Simulation summary

When monoclinic wolframite ScNbO<sub>4</sub> (-1% uniaxial strain parallel to [001]) is calculated with r²SCAN (remark: without LO-TO splitting), the maximum zone-center phonon frequency (no LO-TO splitting) is 822 cm^-1. When Na2SiN2 (C2/m) (on the lattice of Na2CN2) is calculated with GAM (remark: without LO-TO splitting), the maximum zone-center phonon frequency (no LO-TO splitting) is 1366 cm^-1.